| Compound | System | Theory | Remark | Reaction energy per added molecule (from 4.7 to 5.4 per nm²) [eV] | Reaction energy per added molecule (from 5.4 to 6.1 per nm²) [eV] |
|---|---|---|---|---|---|
| bare copper(111) | inhibitor layer of benzenethiol (bound by PhSH → C6H5S* + ½ H2), 1.48 nm² supercell | RPBE//r²SCAN+rVV10 | r2SCAN+rVV10 missed its lab check on layers' densities and losses; the full layer is bonded otherwise than a lone molecule | 2.55 | 6.55 |